| formula | space group | system | method | remark | result |
|---|---|---|---|---|---|
| Ag11CaZn | P-1, #2 | neutral zinc-on-silver antisite (next to 12 Ag, 1 Ca and 1 Zn), 26-atom cell | HSE | - | density of states within about 0.4 eV of the Fermi level 0.278 states/eV per atom |
| FeSn2 | I4/mcm | Nb substituting for Fe, 1 in 8 | HSE | not the ground state | density of states within about 0.4 eV of the Fermi level 0.332 states/eV per atom; spin polarisation near the Fermi level 1.34 %; net spin moment of the cell 16.89 μB; largest spin moment on one atom 2.933 μB |
| Al5S8 | F-43m, #216 | phosphorus replacing sulfur (3-fold site), 1 in 32 | DFT-LDA | - | density of states within about 0.4 eV of the Fermi level 0.242 states/eV per atom |
| Ge2MgRh2Sr | P4mm, #99 | neutral rhodium vacancy, 24-atom cell | BEEF-vdW | - | density of states within about 0.4 eV of the Fermi level 0.451 states/eV per atom |
| Ge3Mg3Pd2Ru | P-62m, #189 | - | HSE | - | density of states within about 0.4 eV of the Fermi level 0.348 states/eV per atom |
| Co4SnSb12 | Im-3 | Zn substituting for Co, 1 in 8 | GGA-PBEsol | - | density of states within about 0.4 eV of the Fermi level 0.429 states/eV per atom |
| Ti3Ge | I4/mmm | Al substituting for Ge, 1 in 9 | r²SCAN | - | density of states within about 0.4 eV of the Fermi level 0.983 states/eV per atom |
| AgCuSnTe3 | P21/m, #11 | neutral tellurium-on-tin antisite, 24-atom cell | HSE | - | density of states within about 0.4 eV of the Fermi level 0.416 states/eV per atom |
| BiF6Ni | R-3, #148 | - | r2SCAN+SOC | - | density of states within about 0.4 eV of the Fermi level 0.383 states/eV per atom; largest spin moment on one atom 1.482 μB; largest orbital moment on one atom, in size 0.078 μB |
| CrMoO8Sr4 | Cmmm, #65 | - | GGA-PBEsol | - | density of states within about 0.4 eV of the Fermi level 0.280 states/eV per atom; spin polarisation near the Fermi level -66.39 %; largest spin moment on one atom 2.051 μB |
| Pd2Sn | P-62m, #189 | neutral tin vacancy (9-fold site), 27-atom cell | BEEF-vdW | - | density of states within about 0.4 eV of the Fermi level 0.403 states/eV per atom |
| Mg2NSc6 | Fm-3m, #225 | neutral magnesium-on-scandium antisite, 36-atom cell | r²SCAN | - | density of states within about 0.4 eV of the Fermi level 0.925 states/eV per atom |